LaPoCl (space group P4/nmm, no. 129) by r²SCAN+rVV10 -> B/G 2.03, longitudinal sound velocity 3.67 km s⁻¹, speed of sound (transverse waves) 2.00 km s⁻¹, mean sound velocity v_m 2.23 km s⁻¹, T_D 215 K, κ_L,min 0.45 W/m-K
SrAu2Ga2 (space group P4/nmm) by DFT (r2SCAN) -> L* (CIELAB colour) 87, CIELAB a* -1, b* value 2, C* (CIELAB color) 2